Calculated properties

Calculations on C on Cl's site in free-standing monolayer BiOCl with HSE06 (remark: the same atoms are lower as another defect; such values missed their lab check) yield a (+2/-2) thermodynamic transition level above the valence band edge of 2.90 eV, a (+2/-2) thermodynamic transition level below the conduction band edge of 0.87 eV and a Fermi-level position of the +2/-2 charge-state transition, with the vacuum level as zero of -5.28 eV.

With PBE0-D3(BJ)//ωB97X-D3(BJ), we obtain for the gas-phase reaction HfCpCl3 + cyclo[NHSiH2NHSiH2] → Hf(NHSiH2NHSiH2(cyclo[CHCHCHCHCH]))Cl3 (second reactant: a molecular model of a silazane ring of two Si; surface modeled: silicon nitride) (remark: not checked against measurements; the new group bends back onto the metal, which a surface may not allow; a structure keeps a stray imaginary mode) a heat of reaction ΔH at 298 K of -26.7 kJ mol⁻¹.